With PBEsol on HSE06 geometries, we obtain for W(Hf) in HfO2 (Pca21, #29) (charge +1, spin 1/2, about C1 symmetry, nucleus: Hf with 7 O at 2.03 to 2.26 Å, 3.48 Å from the atom with the most spin) (remark: hardly checked against measurements for such a metal; the electron may be partly the host's own; the isotropic part lacks core polarization) an isotropic component of the ¹⁷⁷Hf hyperfine tensor of 8.96 MHz and a ¹⁷⁷Hf anisotropic hyperfine parameter b (A∥ = a + 2b) of 0.39 MHz.